crystal, case, functional, remark, closest Fe···Fe contact within the cluster [Å], nearest-neighbour distance to surface Si [Å], Hirshfeld-partitioned net spin moment on the supported cluster [Bohr magnetons], "binding energy of the cluster to the surface, relative to the free cluster in the same frozen geometry (positive if bound) [eV]"
"Fe_3 on bare Si(100)-p(2×2) featuring buckled surface dimers, no passivation", lowest flat-lying form, r2SCAN+rVV10, may include a change of the surface itself; an atom lies within the surface; the flat form isn't level, 2.41, 2.24, 6.7, 9.00